RbCrS2 (space group R3m) by HSE06 hybrid DFT -> lattice parameter a 3.664 Å, c-axis lattice parameter 22.32 Å, volumetric mass density 3.870 g cm⁻³, mean nearest-neighbour distance 2.650 Å, shortest S nearest-neighbour distance 2.457 Å, maximum first-shell bond length around sulfur 2.461 Å
niobium rhodium silicide NbRhSi (space group F$\bar{4}$3m) by HSE06 hybrid DFT (remark: doubtful: it includes the strain energy of another functional's geometry) -> heat of formation -0.86 eV atom⁻¹
Cs4H4SSe2Te (space group Cm, #8) by r²SCAN+D3(BJ)-ATM+SOC -> average volume per atom 34.0 A^3/atom
yttrium orthoscandate (YScO$_3$) (space group R32) by r²SCAN+D3(BJ)-ATM -> heat of formation -3.85 eV atom⁻¹
ordered Rb$_{0.5}$Na$_{0.5}$IO$_3$ (space group Pm) by GGA-PBEsol (remark: doubtful) -> c-axis lattice parameter 6.439 Å
Hf$_6$CNO (space group P312), -4.5% uniaxial deformation along [1$\bar{1}$00] by PET-OMAD-S (machine-learned potential) -> frequency of the lowest Γ-point optical mode (negative values denote imaginary frequencies) 93.34 cm⁻¹
Sn2PtS4Se2 (space group C2/m), +0.5% biaxial strain in the (100) plane by evGW@r²SCAN -> calculated minimum direct energy gap 2.166 eV
Al$_2$Se$_2$S (space group Cm), lattice fixed to that of Ga$_2$Se$_2$S by r²SCAN+rVV10 -> calculated energy gap 2.56 eV